Relaxed structures from a DFT study of W substituting for Ni at the (101) twin boundary in MnP-type NiSi

They can include metastable forms and reference structures, such as a clean host or a free molecule. Learned potentials proposed many of the starting structures, and made any amorphous part.

A periodic cell (Ni111Si112W), relaxed in r2SCAN with the first 40 atoms held:
224
Lattice="6.6893 7.5588 0 -6.6893 7.5588 0 0 0 26.6576" pbc="T T T"
Si -4.18 5.128 0.208
Si 2.509 5.129 0.208
Si -0.836 4.463 0.3
Ni -2.244 6.385 0.345
Ni 0.572 6.385 0.345
Ni 4.445 6.385 0.345
Si -0.836 12.023 0.3
Ni 0.572 13.943 0.345
Ni -2.636 4.137 1.7
Ni 0.964 4.137 1.699
Ni -2.636 11.696 1.7
Ni 0.964 11.696 1.699
Si 0.841 1.821 1.822
Ni -4.182 7.773 1.778
Ni 2.507 7.773 1.778
Si -2.514 9.378 1.822
Si 0.841 9.38 1.822
Si 4.175 9.378 1.822
Ni -0.835 7.816 1.908
Ni 5.854 7.816 1.908
Ni -0.835 4.036 24.75
Ni -0.835 11.595 24.75
Si -2.514 5.599 24.836
Si 0.841 5.6 24.835
Si 4.175 5.599 24.836
Si 0.841 13.159 24.835
Ni 2.507 3.994 24.88
Ni 2.507 11.553 24.88
Ni -5.725 7.917 24.958
Ni -2.636 7.916 24.958
Ni 0.964 7.916 24.958
Ni 4.053 7.916 24.958
Ni -2.244 2.605 26.313
Ni 0.572 2.605 26.313
Ni -2.244 10.165 26.313
Ni 0.572 10.164 26.313
Si -0.836 8.243 26.357
Si 5.853 8.243 26.357
Si -4.18 8.908 26.449
Si 2.509 8.908 26.449
Si -2.511 6.305 2.585
Si 0.827 6.303 2.583
Si 4.18 6.304 2.584
Si 0.829 13.86 2.583
Si -0.84 4.37 3.193
Si -0.839 11.926 3.191
Si 2.505 4.403 3.311
Si 2.503 11.964 3.315
Si -4.191 8.862 3.831
Si 2.502 8.862 3.829
Si -0.84 1.304 3.881
Si -0.845 8.861 3.884
Ni -2.51 2.868 4.021
Ni 0.823 2.869 4.023
Ni -2.512 10.423 4.027
Ni 0.824 10.425 4.024
Ni -4.192 6.61 4.135
Ni -0.843 6.575 4.136
Ni 2.498 6.609 4.13
Ni -0.839 14.133 4.136
Ni 4.176 8.216 5.445
Ni -0.844 4.372 5.5
Ni 2.491 4.361 5.534
Ni -5.863 8.219 5.466
Ni -2.527 8.213 5.457
Ni 0.83 8.216 5.457
Ni -0.84 11.925 5.497
Ni 2.496 11.934 5.541
Si 4.173 5.942 5.66
Si -2.515 5.95 5.682
Si 0.824 5.956 5.689
Si 0.823 13.521 5.7
Si -2.517 2.862 6.286
Si 0.817 2.864 6.299
Si -2.518 10.414 6.291
Si 0.818 10.421 6.295
Si -4.204 8.491 7.042
Si -0.845 8.485 7.031
Si 2.501 8.508 7.013
Si 5.842 8.5 7.04
Si -0.849 5.405 7.639
Si 2.498 5.391 7.631
Si -0.853 12.951 7.629
Si -4.208 5.414 7.65
Ni 4.156 6.981 7.743
Ni -5.886 6.985 7.844
Ni -2.528 6.993 7.79
Ni 0.837 6.988 7.818
Ni -0.865 3.143 7.875
Ni 2.502 3.132 7.864
Ni -0.858 10.686 7.859
Ni 2.499 10.711 7.857
Ni -2.532 4.777 9.193
Ni 0.833 4.795 9.176
Ni -2.51 12.262 9.171
Ni 0.804 12.334 9.185
Ni -4.222 8.485 9.315
Ni -0.829 8.49 9.305
Ni 2.504 8.494 9.277
Ni 5.806 8.548 9.319
Si 0.83 2.514 9.432
Si 0.833 10.053 9.435
Si -2.524 10.029 9.51
Si 4.135 10.095 9.499
Si 4.151 6.902 9.947
Si -2.527 6.974 10.024
Si 0.854 7.002 10.138
Si -5.934 6.993 10.175
Si -4.228 5.086 10.735
Si -0.834 5.072 10.73
Si 2.512 5.054 10.734
Si -0.845 12.633 10.764
Ni 0.873 3.582 11.404
Ni 0.831 11.083 11.417
Si -0.837 2.179 11.481
Ni -2.551 3.657 11.542
Si -4.191 9.528 11.522
Si -0.839 9.53 11.516
Si 2.533 9.524 11.494
Ni -4.08 7.222 11.638
Ni -0.961 7.221 11.622
Ni 2.653 7.2 11.62
Ni -2.511 11.128 11.577
W 5.554 7.331 11.848
Ni 2.142 4.948 13
Ni -0.568 4.971 12.979
Si 0.848 6.91 13.002
Ni -0.558 12.418 13.031
Ni 2.289 12.488 12.983
Si -2.504 6.238 13.112
Si -5.793 6.791 13.12
Si 4.107 5.878 13.184
Si 4.213 10.047 13.511
Si 0.858 3.132 13.643
Si -2.488 9.948 13.556
Si 0.862 10.629 13.63
Ni -0.502 1.297 13.733
Ni -4.431 8.737 13.698
Ni -0.562 8.713 13.681
Ni 2.281 8.748 13.661
Ni 2.655 3.424 15.042
Ni 4.259 7.308 15.039
Ni -0.935 10.946 15.047
Ni 2.663 10.967 15.032
Ni -0.941 3.454 15.066
Si -4.163 5.73 15.147
Ni -2.511 7.349 15.116
Si 2.521 5.746 15.168
Si -0.835 5.759 15.155
Ni 0.862 7.302 15.229
Si -0.784 13.256 15.177
Ni -5.835 7.31 15.284
Si -0.82 1.274 15.942
Si -4.172 8.826 15.938
Si -0.812 8.796 15.925
Si 2.545 8.791 15.897
Si 0.859 3.206 16.538
Si 0.865 10.733 16.527
Si -2.497 3.157 16.657
Si -2.485 10.712 16.653
Si 4.215 6.261 17.136
Si -2.499 6.26 17.168
Si 0.853 6.26 17.215
Si 0.851 13.813 17.251
Ni -0.817 4.699 17.36
Ni 2.535 4.706 17.354
Ni -0.81 12.241 17.372
Ni 2.516 12.25 17.362
Ni 0.849 0.988 17.486
Ni -2.49 8.509 17.474
Ni 0.867 8.54 17.468
Ni 4.197 8.503 17.46
Ni 0.852 3.199 18.839
Ni -4.16 6.912 18.795
Ni -0.825 6.906 18.791
Ni 2.534 6.909 18.783
Ni 5.852 6.907 18.796
Ni 0.851 10.75 18.834
Ni -2.497 3.2 18.882
Ni -2.493 10.754 18.88
Si -0.825 1.611 19.029
Si -4.167 9.175 19.022
Si -0.817 9.165 19.022
Si 2.524 9.174 19.015
Si -0.822 4.702 19.632
Si 2.521 4.708 19.625
Si -0.821 12.258 19.639
Si 2.517 12.268 19.63
Si -5.848 6.636 20.361
Si -2.491 6.631 20.366
Si 0.848 6.635 20.357
Si 4.192 6.627 20.368
Si 0.846 2.171 20.971
Si -2.498 9.72 20.983
Si 0.845 9.729 20.967
Si 4.191 9.723 20.981
Ni -4.172 8.138 21.12
Ni 2.519 8.139 21.116
Ni -2.504 4.431 21.207
Ni 0.852 4.434 21.2
Ni -0.823 8.142 21.157
Ni 5.864 8.142 21.159
Ni -2.505 11.985 21.207
Ni 0.853 11.99 21.201
Ni -0.83 2.793 22.52
Ni -4.177 10.386 22.527
Ni -0.83 10.35 22.52
Ni 2.513 10.387 22.525
Ni -5.854 6.643 22.633
Ni -2.498 6.642 22.633
Ni 0.837 6.643 22.63
Ni 4.191 6.642 22.633
Si -4.176 5.081 22.831
Si -0.83 5.08 22.774
Si 2.513 5.079 22.83
Si -0.83 12.638 22.774
Si -4.179 8.18 23.345
Si 2.51 8.181 23.343
Si -0.832 8.145 23.465
Si 5.856 8.146 23.466
Si 0.835 2.522 24.074
Si -2.502 10.082 24.074
Si 0.836 10.081 24.074
Si 4.186 10.082 24.074

A periodic cell (Ni111Si112W), relaxed in r2SCAN with the first 40 atoms held:
224
Lattice="6.6893 7.5588 0 -6.6893 7.5588 0 0 0 26.6576" pbc="T T T"
Si -4.18 5.128 0.208
Si 2.509 5.129 0.208
Si -0.836 4.463 0.3
Ni -2.244 6.385 0.345
Ni 0.572 6.385 0.345
Ni 4.445 6.385 0.345
Si -0.836 12.023 0.3
Ni 0.572 13.943 0.345
Ni -2.636 4.137 1.7
Ni 0.964 4.137 1.699
Ni -2.636 11.696 1.7
Ni 0.964 11.696 1.699
Si 0.841 1.821 1.822
Ni -4.182 7.773 1.778
Ni 2.507 7.773 1.778
Si -2.514 9.378 1.822
Si 0.841 9.38 1.822
Si 4.175 9.378 1.822
Ni -0.835 7.816 1.908
Ni 5.854 7.816 1.908
Ni -0.835 4.036 24.75
Ni -0.835 11.595 24.75
Si -2.514 5.599 24.836
Si 0.841 5.6 24.835
Si 4.175 5.599 24.836
Si 0.841 13.159 24.835
Ni 2.507 3.994 24.88
Ni 2.507 11.553 24.88
Ni -5.725 7.917 24.958
Ni -2.636 7.916 24.958
Ni 0.964 7.916 24.958
Ni 4.053 7.916 24.958
Ni -2.244 2.605 26.313
Ni 0.572 2.605 26.313
Ni -2.244 10.165 26.313
Ni 0.572 10.164 26.313
Si -0.836 8.243 26.357
Si 5.853 8.243 26.357
Si -4.18 8.908 26.449
Si 2.509 8.908 26.449
Si -2.505 6.299 2.583
Si 0.831 6.296 2.581
Si 4.18 6.299 2.583
Si 0.832 13.858 2.587
Si -0.836 4.356 3.186
Si -0.839 11.917 3.189
Si 2.507 4.39 3.309
Si 2.509 11.951 3.313
Si -4.176 8.844 3.824
Si 2.503 8.848 3.823
Si -0.844 1.286 3.883
Si -0.833 8.849 3.881
Ni -2.508 2.848 4.024
Ni 0.83 2.845 4.009
Ni -2.505 10.406 4.024
Ni 0.83 10.413 4.021
Ni -4.177 6.591 4.133
Ni -0.832 6.555 4.133
Ni 2.501 6.591 4.127
Ni -0.842 14.114 4.138
Ni -5.849 8.166 5.429
Ni -2.494 8.177 5.441
Ni 0.842 8.188 5.445
Ni 4.156 8.177 5.441
Ni -0.824 4.329 5.488
Ni 2.498 4.327 5.531
Ni -0.843 11.891 5.496
Ni 2.516 11.889 5.539
Si -2.493 5.906 5.671
Si 0.836 5.926 5.691
Si 4.167 5.907 5.67
Si 0.835 13.465 5.68
Si 0.832 2.801 6.27
Si -2.511 10.378 6.29
Si 0.832 10.388 6.289
Si 4.187 10.378 6.29
Si -4.18 8.426 6.978
Si -0.822 8.449 7.02
Si 5.851 8.421 6.974
Si 2.494 8.455 7.024
Si -0.809 5.332 7.633
Si 2.478 5.339 7.648
Si -4.171 5.357 7.649
Si -0.85 12.909 7.634
Ni -0.816 3.065 7.838
Ni 2.485 3.068 7.843
Ni -5.856 6.911 7.804
Ni -2.48 6.926 7.759
Ni 0.833 6.94 7.832
Ni 4.15 6.926 7.759
Ni -0.837 10.65 7.858
Ni 2.506 10.653 7.864
Ni -2.478 4.675 9.179
Ni 0.834 4.725 9.228
Ni -4.161 8.334 9.213
Ni 5.832 8.335 9.214
Ni -2.535 12.233 9.177
Ni 0.834 12.274 9.188
Ni -0.819 8.449 9.29
Ni 2.493 8.45 9.291
Si 0.835 2.36 9.411
Si -2.526 9.973 9.433
Si 4.197 9.975 9.434
Si 0.835 10.01 9.469
Si -2.477 6.869 9.986
Si 4.15 6.869 9.986
Si -5.855 6.876 10.115
Si 0.835 6.971 10.139
Si -4.133 4.908 10.749
Si -0.885 12.468 10.75
Si -0.828 5.055 10.784
Si 2.5 5.056 10.781
Si -0.888 1.727 11.335
Si -4.129 9.283 11.333
Ni 0.835 11.066 11.439
Ni -2.349 3.477 11.511
Si -0.897 9.542 11.507
Si 2.566 9.543 11.508
Ni -2.67 11.036 11.508
W 0.839 3.385 11.634
Ni -4.031 7.082 11.604
Ni 5.702 7.084 11.606
Ni -0.978 7.224 11.628
Ni 2.648 7.224 11.626
Si -5.854 6.906 13.013
Si 0.835 6.949 13.027
Ni -0.601 12.52 12.996
Ni 2.269 12.521 12.996
Ni -0.604 5.098 13.089
Ni 2.276 5.1 13.089
Si -2.527 6.286 13.171
Si 4.197 6.29 13.171
Ni -0.487 1.36 13.598
Ni -4.532 8.92 13.597
Si -2.493 10.018 13.557
Si 4.163 10.014 13.558
Ni -0.561 8.78 13.684
Ni 2.231 8.778 13.684
Si 0.836 10.7 13.652
Si 0.835 3.363 14.009
Ni -0.965 11.044 15.048
Ni 2.637 11.044 15.049
Ni -1.076 3.556 15.089
Ni 2.745 3.557 15.091
Ni -2.587 7.47 15.11
Ni 4.256 7.471 15.111
Si -4.204 5.802 15.152
Si -0.893 5.876 15.218
Si 2.561 5.877 15.218
Ni -5.854 7.404 15.213
Si -0.816 13.361 15.153
Ni 0.834 7.368 15.256
Si -0.81 1.388 15.883
Si -4.208 8.946 15.883
Si -0.843 8.867 15.926
Si 2.514 8.866 15.927
Si 0.835 10.803 16.534
Si 0.834 3.333 16.568
Si -2.551 3.224 16.698
Si -2.465 10.783 16.698
Si -2.545 6.347 17.173
Si 0.835 6.32 17.234
Si 4.217 6.346 17.173
Si 0.835 13.925 17.208
Ni -4.216 4.775 17.367
Ni -0.868 4.79 17.389
Ni 2.539 4.791 17.388
Ni -0.801 12.333 17.367
Ni 0.835 1.089 17.455
Ni -2.534 8.587 17.475
Ni 0.835 8.609 17.483
Ni 4.209 8.587 17.475
Ni -4.191 6.976 18.797
Ni -0.851 6.963 18.808
Ni 2.521 6.967 18.803
Ni 5.86 6.972 18.802
Ni 0.833 10.809 18.846
Ni -2.523 3.255 18.905
Ni 0.833 3.267 18.857
Ni -2.497 10.814 18.905
Si -0.831 1.673 19.039
Si -4.19 9.241 19.026
Si -0.837 9.215 19.032
Si 2.506 9.223 19.018
Si -4.193 4.769 19.637
Si 2.514 4.766 19.648
Si -0.825 12.321 19.642
Si -0.844 4.759 19.652
Si -5.857 6.68 20.377
Si -2.516 6.675 20.374
Si 0.832 6.68 20.367
Si 4.191 6.675 20.375
Si 0.835 2.216 20.977
Si -2.505 9.76 20.992
Si 0.835 9.767 20.972
Si 4.18 9.759 20.993
Ni -4.184 8.184 21.122
Ni 2.508 8.177 21.12
Ni -2.524 4.467 21.215
Ni 0.842 4.476 21.208
Ni -0.835 8.176 21.161
Ni 5.857 8.183 21.164
Ni -2.506 12.026 21.214
Ni 0.842 12.027 21.209
Ni -0.837 2.814 22.526
Ni 2.507 2.85 22.532
Ni -0.834 10.37 22.525
Ni 2.504 10.404 22.531
Ni -5.859 6.665 22.642
Ni -2.508 6.664 22.639
Ni 0.829 6.663 22.639
Ni 4.187 6.664 22.639
Si -4.184 5.098 22.839
Si -0.839 5.1 22.782
Si 2.509 5.1 22.836
Si -0.835 12.657 22.784
Si -4.182 8.198 23.348
Si 2.507 8.194 23.347
Si -0.836 8.157 23.468
Si 5.853 8.161 23.47
Si 0.832 2.529 24.077
Si -2.505 10.088 24.077
Si 0.832 10.085 24.078
Si 4.182 10.088 24.077

A periodic cell (Ni111Si112W), relaxed in r2SCAN with the first 40 atoms held:
224
Lattice="6.6893 7.5588 0 -6.6893 7.5588 0 0 0 26.6576" pbc="T T T"
Si -4.18 5.128 0.208
Si 2.509 5.129 0.208
Si -0.836 4.463 0.3
Ni -2.244 6.385 0.345
Ni 0.572 6.385 0.345
Ni 4.445 6.385 0.345
Si -0.836 12.023 0.3
Ni 0.572 13.943 0.345
Ni -2.636 4.137 1.7
Ni 0.964 4.137 1.699
Ni -2.636 11.696 1.7
Ni 0.964 11.696 1.699
Si 0.841 1.821 1.822
Ni -4.182 7.773 1.778
Ni 2.507 7.773 1.778
Si -2.514 9.378 1.822
Si 0.841 9.38 1.822
Si 4.175 9.378 1.822
Ni -0.835 7.816 1.908
Ni 5.854 7.816 1.908
Ni -0.835 4.036 24.75
Ni -0.835 11.595 24.75
Si -2.514 5.599 24.836
Si 0.841 5.6 24.835
Si 4.175 5.599 24.836
Si 0.841 13.159 24.835
Ni 2.507 3.994 24.88
Ni 2.507 11.553 24.88
Ni -5.725 7.917 24.958
Ni -2.636 7.916 24.958
Ni 0.964 7.916 24.958
Ni 4.053 7.916 24.958
Ni -2.244 2.605 26.313
Ni 0.572 2.605 26.313
Ni -2.244 10.165 26.313
Ni 0.572 10.164 26.313
Si -0.836 8.243 26.357
Si 5.853 8.243 26.357
Si -4.18 8.908 26.449
Si 2.509 8.908 26.449
Si -2.508 6.304 2.579
Si 0.831 6.302 2.581
Si 4.183 6.304 2.581
Si 0.833 13.862 2.579
Si -0.839 4.368 3.183
Si -0.835 11.927 3.183
Si 2.508 4.403 3.306
Si 2.508 11.966 3.307
Si -4.182 8.866 3.821
Si 2.508 8.859 3.819
Si -0.837 1.304 3.879
Si -0.837 8.864 3.878
Ni -2.509 2.865 4.015
Ni 0.828 2.868 4.017
Ni -2.504 10.426 4.016
Ni 0.834 10.424 4.015
Ni -4.182 6.612 4.125
Ni -0.841 6.575 4.13
Ni 2.506 6.606 4.124
Ni -0.833 14.133 4.13
Ni -5.844 8.218 5.444
Ni -2.517 8.217 5.444
Ni 0.845 8.211 5.437
Ni 4.172 8.211 5.438
Ni -0.844 4.365 5.484
Ni 2.509 4.363 5.527
Ni -0.827 11.924 5.485
Ni 2.509 11.926 5.529
Si 0.831 5.945 5.665
Si 4.187 5.945 5.662
Si -2.512 5.953 5.671
Si 0.841 13.513 5.674
Si -2.515 2.853 6.279
Si 0.829 2.863 6.283
Si -2.503 10.421 6.282
Si 0.842 10.412 6.279
Si -4.181 8.498 7.019
Si -0.835 8.485 6.998
Si 2.508 8.49 7.016
Si 5.852 8.486 6.999
Si -4.183 5.402 7.633
Si -0.856 5.396 7.608
Si 2.507 5.406 7.618
Si -0.819 12.956 7.608
Ni -0.85 3.132 7.837
Ni 2.508 3.14 7.849
Ni -5.849 6.985 7.793
Ni -2.516 6.985 7.789
Ni 0.829 6.984 7.767
Ni 4.184 6.985 7.764
Ni -0.825 10.691 7.836
Ni 2.507 10.693 7.857
Ni 0.81 4.763 9.124
Ni 4.209 4.76 9.122
Ni -2.517 4.767 9.176
Ni 0.844 12.331 9.177
Ni -4.182 8.495 9.284
Ni -0.825 8.471 9.257
Ni 2.506 8.48 9.282
Ni 5.847 8.473 9.258
Si 0.817 2.481 9.424
Si -2.488 10.036 9.425
Si 0.834 10.049 9.45
Si 4.181 10.046 9.449
Si 0.815 6.965 10.036
Si 4.199 6.964 10.025
Si -5.847 6.982 10.067
Si -2.513 6.98 10.053
Si 2.511 5.065 10.598
Si -4.182 5.075 10.743
Si -0.838 5.08 10.724
Si -0.836 12.643 10.726
Ni -2.5 3.585 11.432
Ni 0.782 3.553 11.383
Ni -2.455 11.112 11.385
Ni 0.822 11.143 11.43
Si -0.855 1.966 11.485
Si -0.822 9.522 11.48
Si 2.504 9.548 11.505
Si -4.181 9.574 11.514
Ni -4.166 7.24 11.623
Ni -0.847 7.229 11.604
Ni 2.516 7.221 11.552
Ni 5.841 7.233 11.601
W 2.512 4.717 12.982
Ni -4.2 4.949 12.982
Ni -0.665 4.95 12.989
Ni -0.986 12.505 12.992
Si -2.476 6.625 13.124
Si -5.883 6.688 13.109
Si 0.873 6.789 13.114
Si 4.144 6.773 13.125
Si -2.533 2.912 13.532
Si -2.426 10.402 13.541
Si 0.743 2.887 13.552
Si 0.853 10.553 13.556
Ni -0.841 1.167 13.684
Ni -0.783 8.736 13.682
Ni 2.476 8.735 13.678
Ni -4.208 8.753 13.69
Ni -0.891 3.444 15.073
Ni 2.51 3.405 15.097
Si -4.181 5.768 15.144
Ni -0.815 11.007 15.077
Ni 2.527 11.018 15.067
Si -0.846 5.763 15.16
Si 2.506 5.821 15.22
Ni -5.851 7.351 15.229
Ni -2.512 7.358 15.222
Si -0.834 13.325 15.161
Ni 0.801 7.386 15.253
Ni 4.209 7.393 15.252
Si -0.828 1.298 15.949
Si 2.506 8.838 15.935
Si -0.845 8.861 15.947
Si -4.183 8.825 15.956
Si -2.523 3.188 16.632
Si 0.83 3.173 16.619
Si -2.513 10.73 16.628
Si 0.851 10.753 16.614
Si -2.503 6.259 17.208
Si 0.841 6.277 17.211
Si 4.171 6.274 17.211
Si 0.828 13.816 17.21
Ni -0.821 4.702 17.376
Ni 2.504 4.708 17.394
Ni -0.854 12.261 17.375
Ni 2.507 12.266 17.387
Ni 0.828 0.968 17.504
Ni -2.502 8.526 17.504
Ni 0.833 8.556 17.506
Ni 4.181 8.552 17.509
Ni -4.183 6.909 18.808
Ni -0.833 6.91 18.811
Ni 2.506 6.921 18.825
Ni 5.845 6.909 18.811
Ni -2.503 3.203 18.883
Ni 0.834 3.2 18.881
Ni -2.512 10.758 18.884
Ni 0.825 10.762 18.876
Si -4.184 9.176 19.026
Si 2.505 9.188 19.032
Si -0.835 1.61 19.051
Si -0.841 9.17 19.05
Si -0.833 4.708 19.648
Si -0.841 12.266 19.646
Si 2.507 12.268 19.644
Si 2.507 4.713 19.652
Si -5.859 6.636 20.372
Si -2.506 6.636 20.372
Si 0.83 6.635 20.38
Si 4.183 6.635 20.38
Si 0.834 2.168 20.99
Si -2.507 9.725 20.991
Si 0.832 9.729 20.99
Si 4.185 9.727 20.994
Ni -4.181 8.142 21.128
Ni 2.508 8.146 21.129
Ni -2.515 4.432 21.214
Ni 0.839 4.433 21.219
Ni -0.836 8.142 21.175
Ni 5.853 8.141 21.176
Ni -2.513 11.991 21.218
Ni 0.84 11.992 21.213
Ni -0.837 2.794 22.529
Ni -4.182 10.389 22.533
Ni -0.839 10.353 22.529
Ni 2.506 10.389 22.532
Ni -5.858 6.646 22.639
Ni -2.506 6.645 22.639
Ni 0.829 6.645 22.644
Ni 4.185 6.645 22.643
Si -4.182 5.083 22.835
Si -0.84 5.083 22.78
Si 2.508 5.083 22.836
Si -0.836 12.642 22.78
Si -4.181 8.184 23.35
Si 2.508 8.183 23.351
Si -0.837 8.148 23.475
Si 5.853 8.148 23.476
Si 0.833 2.523 24.078
Si -2.508 10.083 24.078
Si 0.832 10.082 24.077
Si 4.182 10.083 24.078

A periodic cell (Ni111Si112W), relaxed in r2SCAN with the first 40 atoms held:
224
Lattice="6.6893 7.5588 0 -6.6893 7.5588 0 0 0 26.6576" pbc="T T T"
Si -4.18 5.128 0.208
Si 2.509 5.129 0.208
Si -0.836 4.463 0.3
Ni -2.244 6.385 0.345
Ni 0.572 6.385 0.345
Ni 4.445 6.385 0.345
Si -0.836 12.023 0.3
Ni 0.572 13.943 0.345
Ni -2.636 4.137 1.7
Ni 0.964 4.137 1.699
Ni -2.636 11.696 1.7
Ni 0.964 11.696 1.699
Si 0.841 1.821 1.822
Ni -4.182 7.773 1.778
Ni 2.507 7.773 1.778
Si -2.514 9.378 1.822
Si 0.841 9.38 1.822
Si 4.175 9.378 1.822
Ni -0.835 7.816 1.908
Ni 5.854 7.816 1.908
Ni -0.835 4.036 24.75
Ni -0.835 11.595 24.75
Si -2.514 5.599 24.836
Si 0.841 5.6 24.835
Si 4.175 5.599 24.836
Si 0.841 13.159 24.835
Ni 2.507 3.994 24.88
Ni 2.507 11.553 24.88
Ni -5.725 7.917 24.958
Ni -2.636 7.916 24.958
Ni 0.964 7.916 24.958
Ni 4.053 7.916 24.958
Ni -2.244 2.605 26.313
Ni 0.572 2.605 26.313
Ni -2.244 10.165 26.313
Ni 0.572 10.164 26.313
Si -0.836 8.243 26.357
Si 5.853 8.243 26.357
Si -4.18 8.908 26.449
Si 2.509 8.908 26.449
Si -2.506 6.304 2.579
Si 0.831 6.303 2.579
Si 4.181 6.304 2.581
Si 0.833 13.862 2.581
Si -0.837 4.37 3.183
Si -0.837 11.926 3.182
Si 2.506 4.405 3.306
Si 2.51 11.963 3.306
Si -4.182 8.863 3.821
Si 2.507 8.863 3.821
Si -0.837 1.301 3.877
Si -0.838 8.866 3.877
Ni -2.503 2.865 4.015
Ni 0.828 2.866 4.015
Ni -2.508 10.426 4.016
Ni 0.832 10.427 4.016
Ni -4.177 6.611 4.125
Ni -0.838 6.576 4.13
Ni 2.503 6.611 4.125
Ni -0.838 14.128 4.13
Ni -5.85 8.21 5.437
Ni -2.512 8.217 5.444
Ni 0.839 8.217 5.444
Ni 4.177 8.21 5.437
Ni -0.836 4.368 5.486
Ni 2.499 4.364 5.527
Ni -0.835 11.922 5.485
Ni 2.518 11.922 5.527
Si 4.177 5.944 5.663
Si -2.502 5.953 5.673
Si 0.83 5.954 5.673
Si 0.841 13.504 5.663
Si -2.497 2.853 6.28
Si 0.823 2.853 6.279
Si -2.51 10.421 6.283
Si 0.835 10.421 6.283
Si -4.183 8.49 7.003
Si -0.837 8.492 7.014
Si 2.509 8.49 7.004
Si 5.852 8.483 7.011
Si -4.164 5.403 7.622
Si -0.838 5.392 7.619
Si 2.487 5.404 7.621
Si -0.838 12.957 7.604
Ni 2.494 3.134 7.841
Ni -5.852 6.983 7.765
Ni -2.502 6.984 7.791
Ni 0.825 6.985 7.792
Ni 4.175 6.984 7.764
Ni -0.838 10.695 7.844
Ni 2.519 10.692 7.841
Ni -0.837 3.131 7.853
Ni 4.156 4.76 9.122
Ni 0.86 12.319 9.123
Ni -2.497 4.768 9.177
Ni 0.825 4.769 9.177
Ni -4.19 8.471 9.257
Ni -0.837 8.494 9.283
Ni 2.516 8.471 9.258
Ni 5.854 8.478 9.282
Si 0.836 2.488 9.45
Si -2.528 10.037 9.425
Si 0.853 10.037 9.425
Si 4.181 10.045 9.45
Si -5.836 6.964 10.032
Si 4.162 6.964 10.028
Si -2.504 6.979 10.059
Si 0.827 6.981 10.063
Si -0.837 12.625 10.596
Si -4.18 5.079 10.724
Si -0.836 5.075 10.744
Si 2.507 5.082 10.724
Ni -2.519 3.583 11.43
Ni 0.846 3.583 11.431
Ni -2.565 11.112 11.384
Ni 0.886 11.111 11.384
Si -0.837 1.988 11.505
Si -4.199 9.522 11.483
Si 2.522 9.524 11.482
Si -0.84 9.573 11.514
Ni -4.18 7.229 11.602
Ni -0.843 7.239 11.624
Ni 2.512 7.231 11.6
Ni 5.849 7.22 11.553
Ni -4.344 4.946 12.99
Ni -0.83 4.948 12.983
Ni 2.663 4.947 12.991
W -0.839 12.277 12.981
Si -2.543 6.646 13.119
Si 0.866 6.668 13.115
Si -5.89 6.781 13.119
Si 4.213 6.779 13.121
Si -2.49 2.947 13.54
Si 0.817 2.96 13.546
Si -2.594 10.419 13.544
Si 0.924 10.433 13.55
Ni -0.833 1.174 13.678
Ni -4.212 8.73 13.683
Ni 2.529 8.729 13.683
Ni -0.827 8.753 13.69
Ni 2.475 3.445 15.076
Ni -0.842 3.458 15.066
Si -0.837 5.766 15.145
Ni -0.839 10.966 15.095
Ni 2.551 11.005 15.077
Si -4.176 5.766 15.159
Si 2.5 5.764 15.16
Ni -2.504 7.355 15.224
Ni 0.831 7.354 15.227
Si -0.84 13.381 15.22
Ni -5.823 7.388 15.252
Ni 4.147 7.39 15.253
Si -0.836 1.279 15.935
Si -4.172 8.858 15.947
Si 2.5 8.859 15.949
Si -0.836 8.827 15.955
Si -2.493 3.19 16.626
Si 0.82 3.191 16.62
Si -2.508 10.73 16.625
Si 0.836 10.732 16.622
Si -2.514 6.257 17.208
Si 0.842 6.257 17.209
Si 4.189 6.275 17.211
Si 0.827 13.835 17.211
Ni -0.836 4.705 17.388
Ni 2.525 4.702 17.375
Ni -0.835 12.266 17.394
Ni 2.491 12.262 17.375
Ni 0.835 0.996 17.506
Ni -2.512 8.526 17.504
Ni 0.84 8.527 17.504
Ni 4.183 8.553 17.508
Ni -4.187 6.912 18.806
Ni -0.837 6.906 18.812
Ni 2.513 6.912 18.806
Ni 5.852 6.919 18.83
Ni -2.516 3.203 18.881
Ni 0.841 3.203 18.879
Ni -2.507 10.758 18.883
Ni 0.831 10.758 18.882
Si -0.837 1.622 19.045
Si -4.179 9.177 19.036
Si -0.838 9.168 19.041
Si 2.504 9.177 19.037
Si -0.836 4.703 19.649
Si 2.512 4.713 19.642
Si 2.504 12.272 19.642
Si -0.836 12.267 19.657
Si -5.855 6.635 20.38
Si -2.507 6.635 20.372
Si 0.834 6.635 20.373
Si 4.181 6.635 20.38
Si 0.84 2.169 20.992
Si -2.508 9.726 20.991
Si 0.836 9.726 20.99
Si 4.178 9.727 20.993
Ni -4.18 8.139 21.131
Ni 2.508 8.14 21.132
Ni -2.515 4.432 21.214
Ni 0.843 4.433 21.214
Ni -0.835 8.143 21.17
Ni 5.854 8.147 21.171
Ni -2.516 11.991 21.219
Ni 0.844 11.991 21.219
Ni -0.838 2.794 22.527
Ni -4.181 10.39 22.535
Ni -0.837 10.352 22.528
Ni 2.507 10.39 22.535
Ni -5.857 6.645 22.643
Ni -2.504 6.645 22.639
Ni 0.83 6.646 22.639
Ni 4.183 6.645 22.643
Si -4.18 5.083 22.837
Si -0.837 5.082 22.778
Si 2.506 5.083 22.837
Si -0.837 12.642 22.78
Si -4.181 8.184 23.352
Si 2.508 8.184 23.352
Si -0.837 8.147 23.473
Si 5.853 8.147 23.473
Si 0.832 2.523 24.077
Si -2.506 10.083 24.078
Si 0.832 10.082 24.078
Si 4.183 10.082 24.078
